DFT results

tetragonal P42/nmc HfO2 with Mg and Nb substituting 3.12% and 6.25% of the cations, respectively (zero external stress, random alloy modelled by one Hf29Nb2MgO64 SQS) was studied in r2SCAN+rVV10 (remark: not checked against measurements; the cell is held, and may deform if free), where its ε_∞ (mean) equals 4.80.

An In atom (bonded to 6 O; 3.70 Å from the defect) at interstitial H (charge +1; as a hydroxyl; nearest metals Ga at 2.4 Å, Ga at 2.7 Å, Ga at 2.7 Å, Ga at 3.4 Å and In at 3.5 Å) in amorphous In-Ga-Zn oxide (In:Ga:Zn = 2:3:1) was studied in r2SCAN meta-GGA (remark: such values missed their lab check, which had only other elements; a learned potential made the glass), where its indium-115 quadrupolar coupling C_Q equals 171 MHz and its asymmetry η_Q of the quadrupole coupling tensor equals 0.73.

An O atom (bonded to 1 In and 3 Zn; 3.28 Å from the defect) at interstitial H (charge +1; as a hydroxyl; nearest metals Zn at 2.3 Å, Zn at 2.4 Å, Ga at 2.8 Å, Zn at 3.1 Å and Ga at 3.2 Å) in amorphous In-Ga-Zn-O (In:Ga:Zn = 1:1:2) was studied in r2SCAN meta-GGA (remark: such values missed their lab check; a learned potential made the glass), where its ¹⁷O quadrupolar coupling constant C_Q equals -2.49 MHz and its asymmetry η_Q of the quadrupole coupling tensor equals 0.56.

An N atom (in H3N2; bonded to H and N, and to 2 Ni of the surface) of the adsorbed product of the step N2H4 → NHNH2* + H* (N2H4 dissociates at a bond to H) on bare Ni(111) (coverage 1.20 per nm²) was studied in r2SCAN ΔSCF on r2SCAN+rVV10 geometries (remark: not checked against measurements; the product may have lower forms), where its N 1s binding energy shift with respect to N bound to 2 H and another N in gaseous N2H4 (adsorbate-free surface's work function added) equals -2.10 eV, its ΔBE_initial(N 1s) vs N bonded to 2 H and N in gas-phase N2H4 (adsorbate-free surface WF added) equals 2.04 eV and its final-state contribution ΔE_final to the N 1s BE shift from N bonded to 2 H and N in gaseous N2H4 (vacuum-referenced by adding the adsorbate-free surface's work function) equals -4.14 eV.

Within r2SCAN meta-GGA, a pair made of a Sc atom occupying a Mg lattice site and a Na atom occupying a Mg lattice site (ScMg–NaMg) in MgO (charge 0, atom: Na with 6 O at 2.19 to 2.24 Å, part of the defect) is found to have a QTAIM atomic charge of Na in the ground state of 0.82 e.

Within HISS, a pair made of As at a substitutional site and As at a substitutional site (AsSi–AsSi) in Si (total magnetic moment 1 μB for q = +1 and 0 μB for q = 0) (remark: it has rearranged away from the named sites; the pair isn't bound at some charges; such values missed their lab check) is found to have an E_em^vert (e⁻ capture, initial q = +1) of 0.18 eV, a vertical absorption energy for exciting an electron from the defect at charge 0 to the conduction band of 1.12 eV, a vertical photoluminescence energy for hole capture at charge 0 of 0.30 eV and a vertical optical ionization energy, hole to the valence band, initial charge state +1 of 1.24 eV.

the intermediate in the aqueous oxidation of the Si-P bond of SiH2(OH)-PH2 (a cluster model of phosphorus-doped silicon) by H2O2 with HF (3 further explicit waters, etchant at 1 mol/L, its parts already together, multistep oxidation; at this point: adduct) was studied in ωB97M-V/SMD//B3LYP-D4, where its Si-P Wiberg bond order (bond to the leaving group) equals 0.96, its intrinsic atomic orbital partial charge on the central silicon atom equals 0.97 e and its IAO-derived partial atomic charge on the P being displaced equals -0.17 e.

Within ωB97M-V/SMD//B3LYP-D4, aqueous H2O2/HF oxidation of the Si-H bond, with SiH2(SiH3)-H as a cluster model of silicon (3 more explicit waters, c(etchant) = 1 mol/L, etchant preassembled, oxidation in multiple steps) (remark: this method missed its lab check) is found to have an electronic energy of the reactant complex relative to the isolated reactants of -16.4 kJ mol⁻¹, an E_elec rel. to isolated reactants (TS1, Si-F formation, 2 × H transfer) of 49.3 kJ mol⁻¹, an electronic energy of the adduct intermediate relative to the separated reactants of 36.8 kJ mol⁻¹, a relative electronic energy of TS2 (H-O forming, Si-H breaking, O-O breaking, H transfer) vs. separated reactants of 106.9 kJ mol⁻¹ and an electronic energy of the post-reaction complex with respect to the separated reactants of -444.3 kJ mol⁻¹.

An Os atom occupying a Mo lattice site (OsMo) in MoC (space group P-6m2) was studied in PBEsol on r2SCAN geometries (remark: not checked against measurements), where its solution energy of Os relative to bulk Os and bulk Mo equals 0.79 eV.

Within harmonic transition-state theory on rev-vdW-DF2, the reaction AlCl2I* → AlCl2* + I* on Al-terminated D023-ZrAl3(110) (remark: this method missed its lab check on barriers; the saddle is mainly another motion than the bond's breaking) is found to have a log10 of the rate constant of the forward reaction in s⁻¹ at 200 °C of 12.0, a log10 of the rate constant of the forward reaction in s⁻¹ at 300 °C of 12.0, a log10 of the rate constant of the forward reaction in s⁻¹ at 400 °C of 12.1, a log10(k_rev/s⁻¹) at 300 °C, per site at unit coverages of 10.4 and a log10 of the reactive uptake coefficient per gas-surface collision at T = 300 °C of 0.0.

A Zn atom (bonded to 4 O; to 5 O without the defect; 2.54 Å from the defect) at an O vacancy (charge +2; the missing O was bonded to 2 In and 2 Zn; nearest metals Zn at 2.1 Å, In at 2.3 Å, Zn at 2.5 Å, In at 3.0 Å and In at 3.6 Å) in amorphous In-Zn oxide (In:Zn = 1:1) was studied in r2SCAN meta-GGA (remark: not checked against measurements; a learned potential made the glass; includes a lasting rearrangement of the glass; without the cell's charged background, about 0.2 eV higher per unit of positive charge; with the core hole its sign may differ), where its ΔE_B(Zn 1s, initial state) with respect to the pristine-film Zn average equals 0.36 eV and its Zn 1s binding energy shift without final-state effects, relative to the same atom in the absence of the defect equals 0.20 eV.

Ru on Bi's site in Aurivillius-phase SrBi2Ta2O9 (space group Cmc21) was studied in HSE06 hybrid DFT (remark: less sure for a partly filled d or f shell; the host's gap is unsure), where its (+/0) defect level above the top of the valence band equals 2.20 eV, its (+/0) defect level below the bottom of the conduction band equals 1.56 eV, its (0/-) defect level above the top of the valence band equals 2.98 eV and its (0/-) defect level below the bottom of the conduction band equals 0.77 eV.